Mg5Ca3F16 [P2/c] by r²SCAN+rVV10 => heat of formation -4.0 eV per atom
ScLaN2 [R-3m] by r²SCAN => heat of formation -1.7 eV per atom
ScMg6AgS8 [Fm-3m] by HSE06 => heat of formation -1.5 eV per atom
FeBa3N3 [P6_3/m] by r²SCAN => heat of formation -0.7 eV per atom